Calculated properties

* GaH2P3O10·2H2O (#13), p-type conduction: HSE06 with spin–orbit coupling (remark: The holes are so heavy that they may hop rather than move in bands, which the calculation assumes) thermoelectric power (TEP) at 900 K with doping of 1e+18 per cubic centimetre 788 uV/K, thermoelectric power (TEP) at 900 K with doping of 1e+19 per cubic centimetre 590 uV/K, thermoelectric power (TEP) at 900 K with doping of 1e+20 per cubic centimetre 392 uV/K, thermoelectric power (TEP) at 900 K with doping of 1e+21 per cubic centimetre 194 uV/K
* AuCuS4 (#13): r²SCAN with spin–orbit coupling (remark: The undoped crystal's own electrons and holes change the coefficient by 10 μV/K or more up to 10¹⁸ per cm³ at 300 K, up to 10¹⁹ at 600 K and up to 10²⁰ at 900 K, and the second set's often at heavier doping and lower temperature too. Those values, of which some even have their sign reversed, hang on the gap, and on giving electrons and holes the same relaxation time. r2SCAN usually makes a gap too narrow. HSE06 gives these bands a gap of 0.71 eV) Seebeck coefficient S of the undoped material at 300 K along the principal axis of lowest conductivity 4 uV/K, Seebeck coefficient S of the undoped material at 600 K along the principal axis of lowest conductivity 12 uV/K, Seebeck coefficient S of the undoped material at 900 K along the principal axis of lowest conductivity 22 uV/K